DFT results

Task: estimate the r2SCAN result for AlGa<sub>3</sub>InScN<sub>6</sub> (Cm) (remark: doubtful: it includes the strain energy of another functional's geometry).
Answer: In<sub>2</sub>Ga<sub>3</sub>AlN<sub>6</sub>–Sc<sub>2</sub>Ga<sub>3</sub>AlN<sub>6</sub> mixing energy (Cm endmembers as reference) -8.819 meV/atom